Simulation summary

AlN, C-C pair (C(N)–C(N)), lowest-energy structure taken separately for each charge by HSE06 (remark: not checked against measurements) -> change in formation energy at a hydrostatic volume change of -1.5% (charge -1, Fermi level at the valence band top) 154 meV, change in formation energy at a hydrostatic volume change of +1.5% (charge -1, Fermi level at the valence band top) -153 meV, change in formation energy at -2% biaxial strain in the (001) plane (charge -1, Fermi level at the valence band top) 604 meV, change in formation energy at +2% biaxial strain in the (001) plane (charge -1, Fermi level at the valence band top) -614 meV, change in formation energy at -1% strain under uniaxial stress along [100] in the most favourable orientation (charge -1, Fermi level at the valence band top) 108 meV, change in formation energy at +1% strain under uniaxial stress along [100] in the most favourable orientation (charge -1, Fermi level at the valence band top) -119 meV
monoclinic ZrO2, Nb-H pair (Nb(Zr)–H(i)), lowest-energy structure taken separately for each charge by HSE06 (remark: the supercell may bias an open shell's anisotropy; not checked against measurements) -> change in formation energy at a hydrostatic volume change of -1.5% (charge +1, Fermi level at the valence band top) -41 meV, change in formation energy at a hydrostatic volume change of +1.5% (charge +1, Fermi level at the valence band top) 14 meV, change in formation energy at -2% biaxial strain in the (001) plane (charge +1, Fermi level at the valence band top) -40 meV, change in formation energy at +2% biaxial strain in the (001) plane (charge +1, Fermi level at the valence band top) -10 meV, change in formation energy at -1% strain under uniaxial stress along [100] (charge +1, Fermi level at the valence band top) -28 meV, change in formation energy at +1% strain under uniaxial stress along [100] (charge +1, Fermi level at the valence band top) 20 meV
HfZrO4 (Pc, No. 7), C-W pair (C(O)–W(Hf)), alloy with ordered site occupancies, energetically preferred defect structure taken separately for each charge by HSE06 (remark: not checked against measurements) -> change in formation energy at a hydrostatic volume change of -1.5% (charge -2, Fermi level at the valence band top) 146 meV, change in formation energy at a hydrostatic volume change of +1.5% (charge -2, Fermi level at the valence band top) -135 meV, change in formation energy at -2% biaxial strain in the (001) plane (charge -2, Fermi level at the valence band top) 168 meV, change in formation energy at +2% biaxial strain in the (001) plane (charge -2, Fermi level at the valence band top) -234 meV, change in formation energy at -1% strain under uniaxial stress along [100] (charge -2, Fermi level at the valence band top) 3 meV, change in formation energy at +1% strain under uniaxial stress along [100] (charge -2, Fermi level at the valence band top) -11 meV
monoclinic HfO2 (P21/c, No. 14), Nb-vacancy pair (Nb(Hf)–V(O)), lowest-energy structure taken separately for each charge by HSE06 (remark: the supercell may bias an open shell's anisotropy; not checked against measurements) -> change in formation energy at a hydrostatic volume change of -1.5% (charge -1, Fermi level at the valence band top) 7 meV, change in formation energy at a hydrostatic volume change of +1.5% (charge -1, Fermi level at the valence band top) 7 meV, change in formation energy at -2% biaxial strain in the (001) plane (charge -1, Fermi level at the valence band top) 32 meV, change in formation energy at +2% biaxial strain in the (001) plane (charge -1, Fermi level at the valence band top) -98 meV, change in formation energy at -1% strain under uniaxial stress along [100] (charge -1, Fermi level at the valence band top) 40 meV, change in formation energy at +1% strain under uniaxial stress along [100] (charge -1, Fermi level at the valence band top) -41 meV
fluorite CaF2, Y-vacancy pair (Y(Ca)–V(F)), lowest-energy structure taken separately for each charge by HSE06 (remark: the supercell may bias an open shell's anisotropy; not checked against measurements) -> change in formation energy at a hydrostatic volume change of -1.5% (charge +1, Fermi level at the valence band top) 0 meV, change in formation energy at a hydrostatic volume change of +1.5% (charge +1, Fermi level at the valence band top) -1 meV, change in formation energy at -2% biaxial strain in the (001) plane in the most favourable orientation (charge +1, Fermi level at the valence band top) 55 meV, change in formation energy at +2% biaxial strain in the (001) plane in the most favourable orientation (charge +1, Fermi level at the valence band top) 103 meV, change in formation energy at -1% strain under uniaxial stress along [110] in the most favourable orientation (charge +1, Fermi level at the valence band top) 6 meV, change in formation energy at +1% strain under uniaxial stress along [110] in the most favourable orientation (charge +1, Fermi level at the valence band top) 13 meV
rhombohedral LaAlO3 (R-3c), Cr on Al's site, in its lowest form at each charge by HSE06 (remark: rough, as the host's stress is far from linear; the supercell may bias an open shell's anisotropy; not checked against measurements) -> change in formation energy at a hydrostatic volume change of -1.5% (charge +1, Fermi level at the valence band top) 35 meV, change in formation energy at a hydrostatic volume change of +1.5% (charge +1, Fermi level at the valence band top) -33 meV, change in formation energy at +2% biaxial strain in the (001) plane (charge +1, Fermi level at the valence band top) 9 meV, change in formation energy at -1% strain under uniaxial stress along [100] in the most favourable orientation (charge +1, Fermi level at the valence band top) 68 meV, change in formation energy at +1% strain under uniaxial stress along [100] in the most favourable orientation (charge +1, Fermi level at the valence band top) 14 meV
GaAs, O-Si pair (O(As)–Si(Ga)), lowest-energy structure taken separately for each charge by HSE06 -> change in formation energy at a hydrostatic volume change of -1.5% (charge 0) -157 meV, change in formation energy at a hydrostatic volume change of +1.5% (charge 0) 143 meV, change in formation energy at -2% biaxial strain in the (001) plane in the most favourable orientation (charge 0) -626 meV, change in formation energy at +2% biaxial strain in the (001) plane in the most favourable orientation (charge 0) 39 meV, change in formation energy at -1% strain under uniaxial stress along [110] in the most favourable orientation (charge 0) -164 meV, change in formation energy at +1% strain under uniaxial stress along [110] in the most favourable orientation (charge 0) -9 meV
4H-SiC, Ge-O pair (Ge(Si)–O(C)), lowest-energy structure taken separately for each charge by HSE06 (remark: not checked against measurements) -> change in formation energy at a hydrostatic volume change of -1.5% (charge +2, Fermi level at the valence band top) 36 meV, change in formation energy at a hydrostatic volume change of +1.5% (charge +2, Fermi level at the valence band top) -36 meV, change in formation energy at -2% biaxial strain in the (001) plane (charge +2, Fermi level at the valence band top) 214 meV, change in formation energy at +2% biaxial strain in the (001) plane (charge +2, Fermi level at the valence band top) 106 meV, change in formation energy at -1% strain under uniaxial stress along [100] in the most favourable orientation (charge +2, Fermi level at the valence band top) 146 meV, change in formation energy at +1% strain under uniaxial stress along [100] in the most favourable orientation (charge +2, Fermi level at the valence band top) 57 meV
C-type Y2O3, Hf-H pair (Hf(Y)–H(i)), lowest-energy structure taken separately for each charge by HSE06 (remark: the pair may not be bound; not checked against measurements) -> change in formation energy at a hydrostatic volume change of -1.5% (charge +2, Fermi level at the valence band top) -44 meV, change in formation energy at a hydrostatic volume change of +1.5% (charge +2, Fermi level at the valence band top) 40 meV, change in formation energy at -2% biaxial strain in the (001) plane in the most favourable orientation (charge +2, Fermi level at the valence band top) -36 meV, change in formation energy at +2% biaxial strain in the (001) plane in the most favourable orientation (charge +2, Fermi level at the valence band top) 144 meV, change in formation energy at -1% strain under uniaxial stress along [110] in the most favourable orientation (charge +2, Fermi level at the valence band top) -26 meV, change in formation energy at +1% strain under uniaxial stress along [110] in the most favourable orientation (charge +2, Fermi level at the valence band top) 6 meV
α-quartz SiO2, Al-Al pair (Al(Si)–Al(Si)), lowest-energy structure taken separately for each charge by HSE06 (remark: the supercell may bias an open shell's anisotropy; not checked against measurements) -> change in formation energy at a hydrostatic volume change of -1.5% (charge +1, Fermi level at the valence band top) 65 meV, change in formation energy at a hydrostatic volume change of +1.5% (charge +1, Fermi level at the valence band top) -66 meV, change in formation energy at -2% biaxial strain in the (001) plane (charge +1, Fermi level at the valence band top) 245 meV, change in formation energy at +2% biaxial strain in the (001) plane (charge +1, Fermi level at the valence band top) -275 meV, change in formation energy at -1% strain under uniaxial stress along [100] in the most favourable orientation (charge +1, Fermi level at the valence band top) 24 meV, change in formation energy at +1% strain under uniaxial stress along [100] in the most favourable orientation (charge +1, Fermi level at the valence band top) -77 meV
cubic BN (F-43m, No. 216), Be-Mg pair (Be(B)–Mg(B)), lowest-energy structure taken separately for each charge by HSE06 (remark: not checked against measurements) -> change in formation energy at a hydrostatic volume change of -1.5% (charge 0) 465 meV, change in formation energy at a hydrostatic volume change of +1.5% (charge 0) -459 meV, change in formation energy at -2% biaxial strain in the (001) plane in the most favourable orientation (charge 0) 764 meV, change in formation energy at +2% biaxial strain in the (001) plane in the most favourable orientation (charge 0) -1094 meV, change in formation energy at -1% strain under uniaxial stress along [110] in the most favourable orientation (charge 0) 161 meV, change in formation energy at +1% strain under uniaxial stress along [110] in the most favourable orientation (charge 0) -284 meV
zircon-type ZrSiO4, Al-P pair (Al(Si)–P(Si)), lowest-energy structure taken separately for each charge by HSE06 (remark: the pair may not be bound; not checked against measurements) -> change in formation energy at a hydrostatic volume change of -1.5% (charge -2, Fermi level at the valence band top) 229 meV, change in formation energy at a hydrostatic volume change of +1.5% (charge -2, Fermi level at the valence band top) -242 meV, change in formation energy at -2% biaxial strain in the (001) plane (charge -2, Fermi level at the valence band top) 137 meV, change in formation energy at +2% biaxial strain in the (001) plane (charge -2, Fermi level at the valence band top) -172 meV, change in formation energy at -1% strain under uniaxial stress along [100] in the most favourable orientation (charge -2, Fermi level at the valence band top) 23 meV, change in formation energy at +1% strain under uniaxial stress along [100] in the most favourable orientation (charge -2, Fermi level at the valence band top) -55 meV
C (Fd-3m), B on C's site next to Sn on C's site, in its lowest form at each charge by HSE06 -> change in formation energy at a hydrostatic volume change of -1.5% (charge 0) 770 meV, change in formation energy at a hydrostatic volume change of +1.5% (charge 0) -753 meV, change in formation energy at -2% biaxial strain in the (001) plane in the most favourable orientation (charge 0) 1796 meV, change in formation energy at +2% biaxial strain in the (001) plane in the most favourable orientation (charge 0) -1774 meV, change in formation energy at -1% strain under uniaxial stress along [110] in the most favourable orientation (charge 0) 393 meV, change in formation energy at +1% strain under uniaxial stress along [110] in the most favourable orientation (charge 0) -484 meV
cubic In2O3, Ge-N pair (Ge(In)–N(O)), lowest-energy structure taken separately for each charge by HSE06 (remark: the supercell may bias an open shell's anisotropy; not checked against measurements) -> change in formation energy at a hydrostatic volume change of -1.5% (charge +3, Fermi level at the valence band top) 66 meV, change in formation energy at a hydrostatic volume change of +1.5% (charge +3, Fermi level at the valence band top) -74 meV, change in formation energy at -2% biaxial strain in the (001) plane in the most favourable orientation (charge +3, Fermi level at the valence band top) -46 meV, change in formation energy at +2% biaxial strain in the (001) plane in the most favourable orientation (charge +3, Fermi level at the valence band top) -159 meV, change in formation energy at -1% strain under uniaxial stress along [110] in the most favourable orientation (charge +3, Fermi level at the valence band top) -41 meV, change in formation energy at +1% strain under uniaxial stress along [110] in the most favourable orientation (charge +3, Fermi level at the valence band top) -74 meV
tetragonal HfSiO4 (I41/amd, No. 141), N-vacancy pair (N(O)–V(O)), lowest-energy structure taken separately for each charge by HSE06 (remark: not checked against measurements) -> change in formation energy at a hydrostatic volume change of -1.5% (charge -1, Fermi level at the valence band top) -19 meV, change in formation energy at a hydrostatic volume change of +1.5% (charge -1, Fermi level at the valence band top) 4 meV, change in formation energy at -2% biaxial strain in the (001) plane (charge -1, Fermi level at the valence band top) -34 meV, change in formation energy at +2% biaxial strain in the (001) plane (charge -1, Fermi level at the valence band top) -61 meV, change in formation energy at -1% strain under uniaxial stress along [100] in the most favourable orientation (charge -1, Fermi level at the valence band top) -12 meV, change in formation energy at +1% strain under uniaxial stress along [100] in the most favourable orientation (charge -1, Fermi level at the valence band top) -14 meV